First-principles data

NiTi11O24 (space group No. 47) was studied in DFT (r2SCAN), where its cell volume per atom equals 10.3 Å3/atom. Na14Cd3Sb4O20 (space group P1) was studied in DFT (r2SCAN), where its cell volume per atom equals 12.3 Å3/atom. Within DFT (r2SCAN), Al4Si3O12 (space group No. 15) is found to have a cell volume per atom of 9.2 Å3/atom. Within hybrid DFT (HSE06), PbMg7PdSn15O40 (space group No. 6) is found to have a cell volume per atom of 13.1 Å3/atom.